Computed values

r²SCAN with HSE06 band edges gives an interstitial hydrogen atom (H_i) in double perovskite calcium magnesium tungstate (Δμ at the growth limit of lowest defect ΔHf) (remark: further charges may be stable) a formation energy with the Fermi level at midgap of 0.42 eV.
r²SCAN+rVV10 with HSE06 band edges gives the arsenic vacancy (V_As) in ordered In0.875Al0.125As (F-43m, No. 216) (Wyckoff 16e, fractional coordinates (0.88, 0.88, 0.88), defect formation energy minimized over allowed chemical potentials) (remark: further charges may be stable) a formation energy with the Fermi level at midgap of 1.60 eV.
r²SCAN with HSE06 band edges gives strontium at the silver position (Sr_Ag) in Ag2AsCuO4 (P1, No. 1) (1a site (0.17, 0.75, 0.53), most favorable growth conditions for the defect) a formation energy with the Fermi level at midgap of 1.86 eV.
r²SCAN+rVV10 with HSE06 band edges predicts that a copper antisite on the zinc site (Cu_Zn) in kesterite AgCuSe4SnZn (Δμ at the growth limit of lowest defect ΔHf) has a formation energy with the Fermi level at midgap of 0.26 eV.